Computed values

Y$_{2}$P [R$\bar{3}$m] was studied in r2SCAN+rVV10, where its reflectance dip wavelength equals 570 nm and its dip reflectance equals 26 %.
RbRuTeO$_{6}$ [P312] was studied in r2SCAN meta-GGA, where its energy separation to the next valence band of the same spin equals 0.12 eV.
Within r2SCAN meta-GGA, ScTiGe$_{4}$ [Amm2] is found to have a bulk resistivity times mean free path along the axis where the product is largest of 39.2 ×10⁻¹⁶ Ω m².
PdAsTe [P2$_{1}$3] was studied in r2SCAN meta-GGA, where its Pd 4d partial density of states at the Fermi level per eV per Pd atom equals 0.44, its As 4s partial density of states at the Fermi level per eV per As atom equals 0.089, its As 4p partial density of states at the Fermi level per eV per As atom equals 0.37, its Te 5s partial density of states at the Fermi level per eV per Te atom equals 0.041 and its Te 5p partial density of states at the Fermi level per eV per Te atom equals 0.51.